With SevenNet-0 (machine-learned potential), we obtain for PtNi3Ge2Si2 (space group Pm) (+1.5% biaxial strain in the (001) plane) an energy relative to the unstrained structure of 2.605 meV/atom and an average in-plane stress (tensile positive) of 2.021 GPa.
With PBE, we obtain for GeS2 (space group I-42d, #122) (ε_[110] = +3%, uniaxial) an energy relative to the unstrained structure of 1.148 meV/atom and a uniaxial stress (tension positive) of 0.566 GPa.
Calculations on ordered Si0.5Ge0.25Sn0.25 (space group P-4m2, #115) (-1% biaxial strain parallel to (110)) with PET-MAD-S 1.6 (machine-learned potential) yield an energy relative to the unstrained structure of 1.501 meV/atom and an average in-plane stress (tensile positive) of -1.026 GPa.
Calculations on wurtzite BN ((0001) plane strained biaxially by +1.5%, remaining dimensions unchanged) with GFN1-xTB (tight binding) yield an energy relative to the unstrained structure of 8.576 meV/atom and an average in-plane stress (tensile positive) of 14.98 GPa.
Calculations on ordered Hg0.25Cd0.75S0.5Se0.5 (space group P3m1, #156) (+3% biaxial strain parallel to (0001)) with PBEsol yield an energy relative to the unstrained structure of 12.33 meV/atom and an average in-plane stress (tensile positive) of 2.531 GPa.
With PBEsol, we obtain for ordered Sn0.25Si0.75 (space group P-4m2, #115) (+3.6% shear deformation between [100] and [001]) an energy relative to the unstrained structure of 5.299 meV/atom and a τ_shear of 2.027 GPa.
With PET-OMat-S (machine-learned potential), we obtain for Co5Fe3B4 (space group Amm2, #38) (+3% strain along the [010] axis, no transverse cell relaxation) an energy relative to the unstrained structure of 8.005 meV/atom and a uniaxial stress (tension positive) of 8.817 GPa.
Calculations on a 2D slab of GaCuBr4 (biaxial strain ε_∥ = +2%) with PBEsol yield an energy relative to the unstrained structure of 4.660 meV/atom and a mean in-plane stress (σ_xx + σ_yy)/2 (negative in compression) of 0.937 N/m.
Calculations on Nb2CN (space group C2/m) (-3% biaxial strain in the (001) plane) with PET-OMat-S (machine-learned potential) yield an energy relative to the unstrained structure of 39.62 meV/atom and an average in-plane stress (tensile positive) of -19.59 GPa.
Calculations on SnGeSi (space group Cm, #8) (-0.8% biaxial strain parallel to (001)) with GFN1-xTB (tight binding) yield an energy relative to the unstrained structure of 1.069 meV/atom and an average in-plane stress (tensile positive) of -0.822 GPa.
Calculations on NbW2Mo2 (space group Fmmm) (+2% biaxial strain in the (100) plane) with PET-MAD-S 1.6 (machine-learned potential) yield an energy relative to the unstrained structure of 13.57 meV/atom and an average in-plane stress (tensile positive) of 6.708 GPa.
Calculations on kesterite SnZnCu2Se4 (space group I-4, #82) (+1.5% biaxial strain parallel to (001)) with PW91 yield an energy relative to the unstrained structure of 1.985 meV/atom and an average in-plane stress (tensile positive) of 0.868 GPa.